We ran hybrid DFT (HSE06) on the (11-20) face of Fe₅Pt (space group R-3m) (5.8 Å thick) (remark: not the ground state; doubtful: it includes the strain energy of another functional's geometry) and found that its surface energy γ is 1.0 J m⁻².
When the (100) face of ZrAu₃ (space group Pmmn) (9.6 Å thick) is calculated with DFT (r2SCAN), the surface energy γ is 1.4 J m⁻².
When Cs₂CaCl₄ (space group I4/mmm) is calculated with WC, the formation enthalpy is -2.5 eV atom⁻¹.
We ran vdW-DF2 on the (110) face of MnRhSb (space group F-43m) (8.5 Å thick) and found that its DOS within ~0.2 eV of EF is 0.777 states/eV per atom, its spin polarization near the Fermi level is -2.92 % and its maximum local spin moment is 3.754 μB.
We ran DFT (r2SCAN) on the (101) surface of La3Cu4P4O2 (space group I4/mmm) (3.9 Å film) and found that its surface energy γ is 1.0 J m⁻².
We ran DFT (r2SCAN) on the (110) face of MgRuCoGe (space group F-43m) (10.4 Å thick) and found that its work function Φ is 4.3 eV.
We ran DFT-LDA on a (11-20) slab of Ag₃Al (with a thickness of about 9 Å) (remark: doubtful) and found that its work function Φ is 4.4 eV.
When a neutral vacancy on the Zn sublattice (V_Zn) (site 2 of 2) in MgCdZn₄O₆ (space group P3) (36-atom host supercell, chemical potentials taken from the elemental phases) is calculated with hybrid DFT (HSE06) (remark: doubtful: it includes the strain energy of another functional's geometry), the formation energy is 7.5 eV.
We ran HSEsol on Ba₄SnTe₃S₁₂ (space group Pm) (remark: doubtful: the result may have an error that comes from the set-up or the analysis) and found that its R at 589 nm is 32.27 %, its real refractive index (589 nm) is 3.585, its optical constant k at λ = 589 nm is 0.387, its real refractive index (193 nm) is 1.938 and its optical constant k at λ = 193 nm is 1.931.
We ran hybrid DFT (HSE06) on a substitutional Re impurity at the As site (Re_As) in Ag₃AsS₄ (space group Pmn2₁) (1 in every 4 substituted) and found that its a is 7.931 Å, its cell length b is 6.984 Å, its lattice parameter c is 6.677 Å, its average distance from the dopant site to its 4 nearest neighbors is 2.218 Å and its lattice volume change on a per-atom basis is 0.241 %.
We ran vdW-DF on CsRb3Sn4Bi4 (space group Cm) (remark: doubtful: it includes the strain energy of another functional's geometry) and found that its mixing energy relative to CsSnBi and RbSnBi in the P63mc structure is 1.031 meV per atom.
We ran hybrid DFT (HSE06) on Y₄AlZn₅ (space group Amm2) (remark: doubtful: it includes the strain energy of another functional's geometry) and found that its formation enthalpy is -0.4 eV atom⁻¹.
When a neutral native In interstitial (Inᵢ) in ZnInGaSe₃Te (space group P1) (supercell of 35 atoms) is calculated with hybrid DFT (HSE06), the calculated largest eigenvalue gap in the neighborhood of the Fermi level is 1.148 eV and the calculated energy separation between the highest filled and lowest empty states is 0.000 eV.
We ran r²SCAN+SOC on a substitutional Ag impurity at the Au site (Ag_Au) (site 1 of 4) in Au₄In₃Sn₃ (space group P3m1) (1 in every 12 substituted) and found that its DOS within ~0.4 eV of EF is 0.350 states/eV per atom.
When V₅Cr₄Ni (space group P4/mmm) is calculated with PET-OMAD-S (machine-learned potential), the V/N is 12 Å³ per atom.
We ran hybrid DFT (HSE06) on Bi substituting for Ta in Ta2SnO6 (space group C2/c) (1 in 8) and found that its a is 17.34 Å, its cell length b is 4.887 Å, its lattice parameter c is 5.593 Å, its average distance from the dopant site to its 6 nearest neighbors is 2.081 Å and its lattice volume change on a per-atom basis is 1.310 %.